Computed values

[PBEsol] interstitial F at the Σ5 (210)[001] symmetric tilt grain boundary in CsCl-type RuAl, one solute atom per 1.19 nm² (remark: not checked against measurements): segregation energy for the energetically preferred site, interstitial solute in bulk RuAl as reference (negative = stable segregation) = -2.01 eV
[r2SCAN] B in an interstitial site at the commensurate RuAl(110)/3C-SiC(111) interface with Si termination on the SiC side, most stable interstitial site, one solute atom per 1.64 nm², matched at 13:20 surface cells, rotated by 16.1°, SiC strained by 0.8% and -1.3% (remark: not checked against measurements; an idealized interface, with no sites tried inside the SiC; the host has moments that may be an artifact): segregation energy from the RuAl lattice interior, interstitial reference site (negative = stable segregation) = -1.40 eV
[r2SCAN] interstitial B at the metastable form of the coincidence interface of RuAl(110) with O-terminated α-quartz SiO2(0001), most stable interstitial site, one solute atom per 1.26 nm², matched at 10:6 surface cells, rotated by 0°, SiO2 strained by 1.1% and -1% (remark: not checked against measurements; an idealized interface, with no sites tried inside the SiO2; the partner has distorted; the clean interface may be only metastable; may not be fully relaxed; the host has moments that may be an artifact; the interface was relaxed in a higher electronic state): segregation energy from the RuAl lattice interior, interstitial reference site (negative = stable segregation) = -1.59 eV